{"compound": "ScZr₂Al", "space_group": "P4/mmm, tetragonal", "method": "DFT-PBEsol", "cell volume per atom [Å³/atom]": 21}
{"compound": "NaLi₂AcP₂", "space_group": "P-3m1, trigonal", "method": "DFT (LDA)", "elastic stiffness constant C13 [GPa]": 28.86, "elastic stiffness constant C33 [GPa]": 107.0, "elastic stiffness constant C44 [GPa]": 49.44, "Hill-averaged Poisson ratio": 0.190, "longitudinal acoustic velocity (polycrystalline average) [km/s]": 4.987, "polycrystalline transverse sound velocity [km/s]": 3.086}